Sc<sub>2</sub>Fe<sub>2</sub>Ga<sub>2</sub>C in C2/m, No. 12; r²SCAN; bulk modulus 109 GPa